Computed values

With LDA, we obtain for monoclinic ordered Cd0.75Hg0.25Te (010) [Cm, #8] (slab thickness = 4.6 Å) (remark: doubtful: it includes the strain energy of another functional's geometry) a specific surface energy of 0.26 J m-2.